| Crystal | Symmetry | Case | experimental value | Theory | Remark | Surface energy [J/m²] |
|---|---|---|---|---|---|---|
| epsilon-Ag3Sn | Pmmn | (100) surface, 7.3 Å film | - | PBE | - | 0.60 |
| ScInN2 | C2/m | (100) surface, 13.6 Å film | - | PET-OMat-S (machine-learned potential) | - | 0.84 |
| (100) AuCsBr3 perovskite surface | I4/mmm | 15.9 Å thick film | - | PBE | - | 0.08 |
| (010) AuIn2Sb3 surface | Imm2 | 14.0 Å thick film | - | PBEsol | - | 0.42 |
| (100) perovskite NaSbO3 surface | - | 5.5 Å thick film | - | r2SCAN | - | 1.25 |
| (110) NiPd2Co surface | Pmm2 | 6.4 Å thick film | - | PBEsol | - | 1.86 |
| (11-20) rhombohedral AlLaO3 surface | - | 10.7 Å thick film | - | SevenNet-0 (machine-learned potential) | - | 1.18 |
| GeSnSSe | R3m | (11-20) surface, 6.0 Å film | - | PBEsol | - | 0.41 |
| (101) beta-Sn surface | I41/amd | 11.3 Å thick film | Sn (I41/amd): mean surface energy 0.685 J/m² (solid-vapour, at the melting point) | MACE-MPA-0 (machine-learned potential) | - | 0.36 |
| Co | Fm-3m | (111) surface, 10.2 Å film | Co (Fm-3m): mean surface energy 1.95 J/m² (solid-vapour, near melting point) | MEAM (force field) | - | 1.92 |
| (100) ordered AlP0.6As0.4 surface | Imm2 | 5.9 Å thick film | - | PBE | - | 0.87 |
| (100) In2Au surface | P4/nmm | 3.5 Å thick film | - | PBE | - | 0.42 |
| (110) MoGeSi surface | I4mm | 4.6 Å thick film | - | PBEsol | doubtful: it includes the strain energy of another functional's geometry | 2.10 |
| (100) orthorhombic WP surface | - | 14.2 Å thick film | - | LDA | - | 2.66 |
| Ti2MoSi6 | C222 | (001) surface, 12.9 Å film | - | r2SCAN | - | 2.07 |
| (010) FeCo surface | Cmmm | 11.9 Å thick film | - | PBEsol | - | 2.63 |
| (001) BiIn surface | P4/nmm | 19.5 Å thick film | - | PBEsol | - | 0.28 |
| (110) thortveitite-type Lu2Si2O7 surface | - | 15.8 Å thick film | - | PET-OMAD-S (machine-learned potential) | - | 0.81 |
| (001) alpha-ZnP2 surface | - | 13.8 Å thick film | - | PBE | doubtful: it includes the strain energy of another functional's geometry | 0.50 |
| Cd2HgTe3 | I-4m2 | (100) surface, 9.4 Å film | - | PET-OMAD-S+D3(BJ) (machine-learned potential) | - | 0.44 |
| (111) cubic Rb2S surface | - | 18.1 Å thick film | - | PBE+D4 | doubtful: it includes the strain energy of another functional's geometry | 0.16 |
| (100) PbFCl-type BaFI surface | - | 6.9 Å thick film | - | PET-MAD-S 1.6 (machine-learned potential) | - | 0.41 |
| AlB2-type YB2 | P6/mmm | (11-20) surface, 6.5 Å film | - | PBEsol | - | 2.33 |
| Rh2O3 | R-3c | (0001) surface, 6.9 Å film | - | PBE | doubtful: it includes the strain energy of another functional's geometry | 1.23 |
| (100) ZrSe2 surface | Pca21 | 10.0 Å thick film | - | PBEsol | - | 0.86 |
| Ni2GeSi | Pmn21 | (010) surface, 10.8 Å film | - | LDA | doubtful: it includes the strain energy of another functional's geometry | 2.11 |
| (11-20) hexagonal La2O2S surface | P-3m1 | 4.1 Å thick film | - | PBE | - | 0.76 |
| (0001) Zr3C2 surface | R-3c | 8.0 Å thick film | - | PBEsol | - | 1.21 |
| NiCu2 | C2/m | (100) surface, 7.6 Å film | - | LDA | doubtful: it includes the strain energy of another functional's geometry | 2.93 |
| (11-20) SnPbSSe surface | R3m | 12.8 Å thick film | - | PBE+SOC | doubtful: it includes the strain energy of another functional's geometry | 0.20 |
| B20 MnSi | P213 | (001) surface, 11.2 Å film | - | LDA | doubtful: it includes the strain energy of another functional's geometry | 2.77 |
| (111) L12 AlNi3 surface | - | 6.1 Å thick film | - | PBEsol | - | 2.19 |